First-principles data

Q: What does HSE06 give for Sn_Zn with added H near the a-Al2O3/a-InGaZn4O7 interface (d_int = 2.3 Å (in a-InGaZn4O7, from interface #1)) (remark: one site in one model; shallow levels aren't counted)?
A: The equilibrium charge state over the entire bandgap of amorphous InGaZn4O7 is 3 e.

Q: What does r2SCAN give for V_O–F complex near the a-HfO2/a-InGaZn4O7 interface (d_int = 1.0 Å (in a-HfO2, from interface #1)) (remark: one site in one model; shallow levels aren't counted)?
A: The equilibrium charge state over the entire bandgap of amorphous InGaZn4O7 is 1 e.